Zr₆GeBiN₂ in Pmmn / GGA-PBEsol / formation energy per atom: -1.18 eV/atom
Ti₃Si₂N₆ in R-3m / r²SCAN / formation energy per atom: -1.54 eV/atom
NbRbB₂O₆ in Pna2₁ / r²SCAN / formation energy per atom: -2.71 eV/atom
HfPd2Ag2 in Cmcm / GGA-PBEsol / formation energy per atom: -0.47 eV/atom
Ir₃OsCe₂ in R-3m / r²SCAN / formation energy per atom: -0.66 eV/atom
AuTiB in P-3m1 / r²SCAN / formation energy per atom: -0.70 eV/atom
Al₂₆LuB₅₄ in P6/mmm / r²SCAN / formation energy per atom: -0.06 eV/atom
CuPtNa in Imma / r²SCAN / formation energy per atom: -0.26 eV/atom
Cu₄PdCa in F-43m / r²SCAN / formation energy per atom: -0.21 eV/atom
SnNbTiHfB₅ in P-6m2 / r²SCAN / formation energy per atom: -0.83 eV/atom
CsNb2Ir17 in P-3m1 / r²SCAN / formation energy per atom: 0.10 eV/atom
Co₂MoHfSi₂ in Cmc2₁ / r2SCAN+rVV10 / formation energy per atom: -0.55 eV/atom
RaBa₃SrO₉ in I4mm / r²SCAN / formation energy per atom: -2.16 eV/atom
SrLa3Al4O12 in Im-3m / r²SCAN / formation energy per atom: -3.43 eV/atom
Co3IrSb4S4 in R3 / r²SCAN / formation energy per atom: -0.40 eV/atom
LaAc₃O₉ in C2/m, no spin / HSE / formation energy per atom: -2.63 eV/atom
Ti7V2PbSnC8 in P3m1 / r²SCAN / formation energy per atom: -0.76 eV/atom
RhScB₂ in Pnma / r²SCAN / formation energy per atom: -0.84 eV/atom
Ag2TiTe3 in C2/m / r2SCAN+rVV10 / formation energy per atom: -0.32 eV/atom
MgBiAsIBr in R3m / HSE06+D3 / formation energy per atom: -0.78 eV/atom
TcZn₃Mg₁₂Te₁₆ in I-43m / r2SCANh / formation energy per atom: -0.90 eV/atom
Ba₃PO₂N₂H in C2/c / r²SCAN / formation energy per atom: -1.80 eV/atom
Cu3TaS4 in I-42m / HSE / formation energy per atom: -0.66 eV/atom
Hg₈Mg₂SeS₉ in C2 / r2SCAN+rVV10 / formation energy per atom: -0.49 eV/atom